Simulation summary

Task: estimate the PBE result for CdNiO6Si2 (space group C2/c, monoclinic).
Answer: energy of formation -2.00 eV/atom

Task: estimate the PBE+D3(BJ) result for Ga8SSe5Te2 (space group P3m1, trigonal).
Answer: hole mass (harmonic mean over directions) 0.275 m_e